Simulation summary

r²SCAN+rVV10 run on In-substituted AlN in the layered hexagonal phase, kept flat, with In at 8.33% cation-site occupancy, Al44In4N48 SQS supercell, one configuration, coherent with wurtzite (0001) at +3% biaxial strain finished: effective number of nearest neighbors of Al = 4.0, d_mean(Al), bond length = 1.893 Å, effective number of nearest neighbors of In = 4.5, d_mean(In), bond length = 2.103 Å, effective number of nearest neighbors of N = 3.9, d_mean(N), bond length = 1.903 Å
r²SCAN+rVV10 run on Lu-substituted wurtzite AlN (8.33% cation-site substitution), (0001) film, -2% epitaxial strain, one Al44Lu4N48 SQS supercell finished: effective number of nearest neighbors of Al = 4.0, d_mean(Al), bond length = 1.879 Å, effective number of nearest neighbors of Lu = 4.0, d_mean(Lu), bond length = 2.115 Å, effective number of nearest neighbors of N = 3.9, d_mean(N), bond length = 1.887 Å